DFT results

PBE0-D3(BJ) run on gas-phase reaction InCl2(StBu) → InCl2(SH) + Me2C=CH2 (remark: not checked against measurements) finished: one-step enthalpy of the transition state relative to the reactants at 298 K = 191.9 kJ mol⁻¹, STS − S_reactants at 298 K and 1 bar, single step = 26 J/(mol K)